First-principles data

chalcopyrite copper gallium selenide by WC -> theoretical min. direct gap 0.151 eV [lab value: band gap 1.6 eV]